[PBEsol] Ag₃VTe₄ (space group P4̄3m, cubic), +1% biaxial strain in the (110) plane: calculated band gap = 0.44 eV
[SevenNet-l3i5+D3(BJ) (machine-learned potential)] BaSrO₂ (space group P4/mmm, tetragonal): volume = 19.6 Å³/atom
[vdW-DF-cx] WMoRh₂ (space group I4/mmm, tetragonal): formation energy = -0.19 eV/atom
[r2SCAN] 2H-AuAlO2 (space group P63/mmc) (remark: without LO-TO splitting): highest zone-center phonon frequency = 798 cm-1
[rev-vdW-DF2] MgCd₅Pt₄Au₂ (space group I4/mmm, tetragonal) (remark: doubtful: it includes the strain energy of another functional's geometry): energy of mixing from Mg3Pt2Au and Cd3Pt2Au in the P4/mmm structure = -6.716 meV/atom
[PBEsol] Na₈Se₃S (space group Pm3̄m, cubic): shear modulus (Hill average) = 16.08 GPa, Young's modulus (Hill average) = 40.20 GPa, highest zone-centre vibration of the computed cell = 234.6 cm⁻¹, energy of mixing from Na2S and Na2Se in the Fm-3m structure = 2.957 meV/atom, Poisson's ratio (Hill average) = 0.250, longitudinal speed of sound in a polycrystal = 4.387 km/s
[LDA] Li3PTe4 (space group I-43m): density of states within about 0.2 eV of the Fermi level = 0.160 states/eV per atom
[PBEsol] Ca₅SSe₄ (space group Immm, orthorhombic): long-wavelength refractive index (mean over directions) = 2.392
[HSE06] RbAcTe₂ (space group P6₃/mmc, hexagonal), on the lattice of CsAcTe2: calculated smallest direct gap = 3.059 eV
[r2SCAN] MgCd3Te4 (space group P-43m): lowest optical phonon at the zone centre (negative if imaginary) = 35.82 cm⁻¹, mean lattice thermal conductivity at 300 K = 5.234 W/(m K), mean lattice thermal conductivity at 300 K with a single isotope of each element = 5.314 W/(m K)
[r2SCAN] Cu₂Ag (space group P4/nmm, tetragonal): density of states within about 0.2 eV of the Fermi level = 0.288 states/eV per atom, Drude plasma energy (mean over directions) = 8.176 eV, Drude plasma energy (in the basal plane) = 8.070 eV, Drude plasma energy (along c) = 8.383 eV, resistivity times mean free path, ρλ (mean over directions) = 8.399 10⁻¹⁶ Ω m², resistivity times mean free path, ρλ (in the basal plane) = 8.657 10⁻¹⁶ Ω m²
[LDA] HfTi₃C₄ (space group Pm3̄m, cubic): density of states within about 0.2 eV of the Fermi level = 0.143 states/eV per atom
[r2SCAN] SrRhSn (space group P4/nmm, tetragonal): density of states within about 0.4 eV of the Fermi level = 0.732 states/eV per atom
[PBEsol] MgCrO₄ (space group Cmcm, orthorhombic): calculated smallest direct gap = 2.475 eV
[HSE06] Mg₂PtAl (space group P6₃/mmc, hexagonal): density of states within about 0.2 eV of the Fermi level = 0.238 states/eV per atom
[r2SCAN+D3(BJ)] NbSe2 (space group P63/mmc): lowest optical phonon at the zone centre (negative if imaginary) = 19.89 cm⁻¹